Computed values

formula	case	method	remark	initial-state C 1s binding-energy shift from the perfect crystal (mean over 2 atoms 2.1 Å from the defect's centre) [eV]	initial-state C 1s binding-energy shift from the perfect crystal (one atom 2.3 Å from the defect's centre) [eV]	initial-state C 1s binding-energy shift from the perfect crystal (mean over 3 atoms 3.3 Å from the defect's centre, the lower in value of 2 sorts there) [eV]	initial-state C 1s binding-energy shift from the perfect crystal (one atom 3.3 Å from the defect's centre, the higher in value of 2 sorts there) [eV]	initial-state C 1s binding-energy shift from the perfect crystal (one atom 3.5 Å from the defect's centre) [eV]
4H-SiC	Si-on-C antisite defect complexed with Sc incorporated on the Si sublattice, 4H, q = +3, Si site with 4 C at 1.88–1.89 Å and C site with 4 Si at 1.89 Å	r2SCAN meta-GGA	such values missed their lab check	1.69	1.64	1.55	1.60	2.28